Calculated properties

r²SCAN gives CuOs₁₅ [P6̄m2, #187] (nonmagnetic calculation) a heat of formation of 0.11 eV atom⁻¹.